Simulation summary

At the RPBE//r2SCAN+rVV10 level, the reaction SiPh(OMe)3 → C9H13O3Si* + H* (by C-H scission; SiPh(OMe)3 = trimethoxy(phenyl)silane) on bare W(110) (1.13 nm² cell) (remark: not checked against measurements) shows a final-state energy with products adsorbed, relative to reactants at infinite separation of -1.25 eV.

At the PBEsol on r2SCAN geometries level, an interstitial Sb solute atom in hydrogen-containing amorphous silicon nitride (SiN:H, 20% H) (charge +1, Fermi level at mid-gap, mean over cells' lowest sites) (remark: not checked against measurements; the glass is a bond-switching model; the guest binds to a flaw of the glass in some cells) shows a solution energy relative to bulk Sb of 2.26 eV and a solution energy relative to an isolated Sb atom of -0.84 eV.